First-principles data

Compound & Symmetry & Case & Method & Remark & Result \\
\hline
Sr3AlO4F & Pnma & - & r2SCAN+rVV10 & - & D_calc 4.77 g/cm3; energy relative to competing phases 21 meV atom⁻¹; cohesive energy (E_coh) 5.81 eV/atom \\
Tl2Ge4O9 & P63/m & - & HSE06 & - & calculated bandgap 4.05 eV \\
RhTi3Se6 & R-3 & - & r2SCAN & - & cell volume per atom 19.9 Å³/atom \\
Sc2N & P63/mmc & - & r2SCAN & - & cell volume per atom 16.1 Å³/atom \\
Th3Mn & Cmcm & - & r2SCAN & - & ΔHf 0.09 eV/atom \\
ordered Sc0.875Al0.125N & R-3m & - & r2SCAN & - & net magnetic moment μ 0.00 μ_B/atom \\
Li2SrMo6Se6S2 & P1 & - & r2SCAN+rVV10 & - & net magnetic moment μ 0.00 μ_B/atom \\
Ti3Cd2B4 & P-3m1 & - & PBEsol & - & net magnetic moment μ 0.00 μ_B/atom \\
ScRhO3 & P21/c & - & r2SCAN & - & shear modulus 81 GPa; elastic modulus (E) 215 GPa \\
CuNiP2O7 & C2 & - & r2SCAN+U & - & largest site-resolved magnetic moment 1.72 μ_B; saturation magnetization 0.00 T; energy of the lowest non-ferromagnetic order relative to the ferromagnetic state -9 meV per magnetic atom \\
Ca2Sc2O5 & Pnma & (101) surface & r2SCAN+rVV10 & - & surface formation energy 1.51 J m⁻² \\
(1 0 1)-oriented KHf2N3 surface & I4/mmm & - & PBEsol & may be polar & surface formation energy 1.53 J m⁻² \\